First-principles data

Calculations on tetragonal Mo3Ru [No. 123] with AM05 yield a cell volume per atom of 14.9 A^3/atom.
With PET-OMAD-S (machine-learned potential), we obtain for orthorhombic Hf2PdPt3Au2 [No. 21] an enthalpy of formation of -0.86 eV/atom.
With HSE06, we obtain for Ba2Cd6BiSb [Amm2] a calculated band-gap energy of 0.00 eV.
Calculations on orthorhombic Ga2AlNSb2 [No. 44] with r2SCAN yield a cell volume per atom of 21.2 A^3/atom.